{"compound": "Sr3Pt4Ga2", "space_group": "No. 12", "method": "r2SCAN meta-GGA", "ε′(633 nm)": -0.28, "dielectric loss factor ε″ at 633 nm wavelength": 15}
{"compound": "Ca3Ni2Zn2As4", "space_group": "No. 164", "method": "r2SCAN meta-GGA", "volume per atom [Å³ per atom]": 19.9}